ClF$_{4}$MnRb in P4/mmm, #123 by r²SCAN+U -> ρ 3.14 g/cm^3, formation energy ΔE$_{cp}$ relative to the most competing phases 171 meV/atom
CuO$_{4}$Se in P4/n, #85 by r2SCAN -> ρ 3.87 g/cm^3, formation energy ΔE$_{cp}$ relative to the most competing phases 43 meV/atom, E$_{coh}$ per atom 3.61 eV atom⁻¹
ClFeO in Pmmn, #59 by r²SCAN+rVV10 -> ρ 3.68 g/cm^3, formation energy ΔE$_{cp}$ relative to the most competing phases 7 meV/atom, E$_{coh}$ per atom 4.50 eV atom⁻¹; vs experiment: density 3.606 g/cm³ (single crystal, X-ray density)
AgErO$_{8}$W$_{2}$ in C2/m, #12 by HSE06 -> ρ 8.46 g/cm^3, formation energy ΔE$_{cp}$ relative to the most competing phases 7 meV/atom
epsilon-NbN in P63/mmc by r2SCAN -> ρ 8.17 g/cm^3, formation energy ΔE$_{cp}$ relative to the most competing phases 246 meV/atom, E$_{coh}$ per atom 6.70 eV atom⁻¹, total DOS at the Fermi energy 0.65 per eV per atom; vs experiment: NbN (B1 (NaCl), Fm-3m): density 8.43 g/cm³; NbN (NaCl type, Fm-3m): cohesive energy 7.405 eV per atom
PdSn in Pnma, #62 by PBEsol -> ρ 9.86 g/cm^3, total DOS at the Fermi energy 0.24 per eV per atom
SrPd5 in P6/mmm by r2SCAN -> ρ 9.24 g/cm^3, formation energy ΔE$_{cp}$ relative to the most competing phases -12 meV/atom, E$_{coh}$ per atom 4.10 eV atom⁻¹, total DOS at the Fermi energy 0.87 per eV per atom; vs experiment: density 9.266 g/cm³ (Cu5Ca type)
B$_{3}$Ga$_{2}$O$_{20}$P$_{5}$ in P1, #1 by r2SCAN -> ρ 2.97 g/cm^3, formation energy ΔE$_{cp}$ relative to the most competing phases 17 meV/atom, E$_{coh}$ per atom 5.66 eV atom⁻¹
Ag2F3 in Pnma by r2SCAN -> ρ 6.20 g/cm^3, E$_{coh}$ per atom 2.93 eV atom⁻¹
KBiHfS4 in Cm by r²SCAN+rVV10 -> ρ 4.63 g/cm^3, formation energy ΔE$_{cp}$ relative to the most competing phases 18 meV/atom, E$_{coh}$ per atom 4.51 eV atom⁻¹
Cr$_{2}$F$_{6}$K in C2/c, #15 by r²SCAN+U -> ρ 3.07 g/cm^3, formation energy ΔE$_{cp}$ relative to the most competing phases 24 meV/atom
KCrCl3 in P21/c by r²SCAN+rVV10 -> ρ 2.75 g/cm^3, formation energy ΔE$_{cp}$ relative to the most competing phases -16 meV/atom, E$_{coh}$ per atom 3.55 eV atom⁻¹
BNi$_{3}$P$_{2}$Ta$_{3}$ in P-62m, #189 by PBE -> ρ 11.70 g/cm^3, formation energy ΔE$_{cp}$ relative to the most competing phases 150 meV/atom, E$_{coh}$ per atom 6.35 eV atom⁻¹, total DOS at the Fermi energy 0.96 per eV per atom
FeBe2 in Fd-3m by PBE -> ρ 4.80 g/cm^3, formation energy ΔE$_{cp}$ relative to the most competing phases 9 meV/atom, E$_{coh}$ per atom 4.39 eV atom⁻¹, total DOS at the Fermi energy 0.47 per eV per atom; vs experiment: FeBe2 (P63/mmc): density 4.632 g/cm³ (X-ray density)
MgRuAs in P4/nmm by r2SCAN -> ρ 6.53 g/cm^3, E$_{coh}$ per atom 4.09 eV atom⁻¹, total DOS at the Fermi energy 0.639 per eV per atom
Br$_{6}$IrNaRb$_{2}$ in Fm-3m, #225, spin-unpolarized by r2SCAN -> ρ 4.64 g/cm^3, E$_{coh}$ per atom 3.07 eV atom⁻¹
Ti2NbAu in Ama2 by r2SCAN -> ρ 9.50 g/cm^3, formation energy ΔE$_{cp}$ relative to the most competing phases -14 meV/atom, E$_{coh}$ per atom 5.14 eV atom⁻¹, total DOS at the Fermi energy 0.74 per eV per atom
Co5Be4P in R-3m by r2SCAN -> ρ 6.89 g/cm^3, formation energy ΔE$_{cp}$ relative to the most competing phases 10 meV/atom, E$_{coh}$ per atom 4.57 eV atom⁻¹, total DOS at the Fermi energy 0.27 per eV per atom
Li4Fe3O8 in C2 by r²SCAN+U -> ρ 3.96 g/cm^3, formation energy ΔE$_{cp}$ relative to the most competing phases 77 meV/atom
F$_{2}$O$_{2}$SnTl$_{2}$ in I4/mmm, #139 by r2SCAN -> ρ 8.09 g/cm^3, formation energy ΔE$_{cp}$ relative to the most competing phases 77 meV/atom, E$_{coh}$ per atom 3.92 eV atom⁻¹
Ti2NiP2 in P63/mmc by r2SCAN -> ρ 5.17 g/cm^3, formation energy ΔE$_{cp}$ relative to the most competing phases 52 meV/atom, E$_{coh}$ per atom 5.31 eV atom⁻¹, total DOS at the Fermi energy 0.31 per eV per atom
BrEu$_{2}$H$_{3}$ in P-3m1, #164 by r2SCAN -> ρ 6.36 g/cm^3, formation energy ΔE$_{cp}$ relative to the most competing phases -2 meV/atom, E$_{coh}$ per atom 3.24 eV atom⁻¹
NaYFe2O6 in P21/m by r²SCAN+U -> ρ 5.02 g/cm^3, formation energy ΔE$_{cp}$ relative to the most competing phases 48 meV/atom, total DOS at the Fermi energy 0.09 per eV per atom
monoclinic CuF$_{2}$ by PBEsol -> ρ 4.90 g/cm^3; vs experiment: density 4.85 g/cm³